First-principles data

Crystal, Symmetry, Case, lab value, Theory, Result
CoPd5Pb2Bi2Se4, P1, -, -, r²SCAN, incompressibility 55 GPa
CaAu3BiF2, P4mm, -, -, r²SCAN, net magnetization 0.00 Bohr magnetons per atom
thortveitite-type Lu2Si2O7, -, -, -, AFQMC on the volume (against r2SCAN), relative AFQMC correction to the equilibrium volume 1.6 %
Ba2AlAtO6, Fm-3m, -, -, r²SCAN, net magnetization 0.00 Bohr magnetons per atom
Nb2FeC, P63/mmc, "double counting: fixed, bands: pbesol, kelvin: 600", -, "PBEsol+DMFT at 600 K with a fixed double counting, paramagnetic", DMFT spectral gap in the paramagnetic state 0.0 eV; mass renormalisation factor within DMFT 2.30; DMFT Sommerfeld coefficient per mole of formula units 21.2 mJ/(mol K²); maximum persistent local magnetic moment along one axis in the paramagnetic state (DMFT) 1.39 μB; highest DMFT-calculated instantaneous local moment along the quantization axis 2.23 μB
Fe2Co2B, C2/m, -, Fe2Co2B (amorphous): saturation magnetisation = 1.499 T, r²SCAN, max. atomic moment 2.90 μB; magnetic polarization J 1.97 T; magnitude of the spin polarisation P at the Fermi energy 41 %; E(lowest non-FM order) − E(FM) 21 meV per magnetic atom
LiPbNdIrO6, P2_1, -, -, r2SCANh, E_form -1.85 eV per atom
ScGeF7, P2_1, -, -, r2SCAN+rVV10, volume per atom 11.7 Å3/atom